[r²SCAN+rVV10] C19H15BrO3 (No. 2): average Bader charge of C = 0.14 e, average Bader charge of H = 0.07 e, average Bader charge of O = -1.20 e, average Bader charge of Br = -0.03 e
[r2SCAN meta-GGA] SnPt2Rh8 (No. 12): average Bader charge of Rh = -0.05 e, average Bader charge of Pt = -0.27 e, average Bader charge of Sn = 0.92 e
[r²SCAN+rVV10] UBi2Cs2S6 (No. 12): average Bader charge of Cs = 0.82 e, average Bader charge of Bi = 1.38 e, average Bader charge of U = 2.12 e, average Bader charge of S = -1.09 e
[r2SCAN meta-GGA] Pd6ZnSi (I4/mmm): average Bader charge of Pd = -0.23 e, average Bader charge of Zn = 0.62 e, average Bader charge of Si = 0.79 e